{"compound": "wurtzite ZnO", "space_group": "P63mc", "system": "S on O's site, charge +1, spin 1/2, about C1 symmetry, nucleus: Zn with 3 O at 1.95 to 1.96 Å and 1 S at 2.26 Å, 2.26 Å from the atom with the most spin", "method": "DFT-HSE06", "remark": "this charge is never the stable one; not fully relaxed; probably depends on the cell's size; sensitive to the k-mesh", "⁶⁷Zn electric quadrupole coupling e²qQ/h [MHz]": 13.1, "nuclear quadrupole coupling asymmetry η": 0.09, "Voronoi atomic spin population ρ [electrons]": 0.005, "atomic s spin population ρ_s (PAW sphere) [electrons]": -0.002, "p contribution to the site's PAW-sphere spin magnetisation [electrons]": -0.003, "integrated d spin density inside the atomic PAW sphere [electrons]": 0.010}